Computed values

bare Co(0001), surface Co atom (bonded to 9 Co, and to S of the adsorbate; 0.1 Å above the adsorbate-free surface's top heavy atom; one of 2 alike) beside intact adsorbed BuSH, coverage 1.19 per nm² by r²SCAN on r²SCAN+rVV10 geometries (remark: at best metastable, as a reacted form is lower) -> Bader effective charge of cobalt in the ground state 0.04 e, QTAIM charge of Co in the presence of the core hole, including the hole's charge -0.04 e, Co atomic spin moment (ground state) 1.68 Bohr magnetons, local spin magnetic moment on Co in the core-hole state 0.44 Bohr magnetons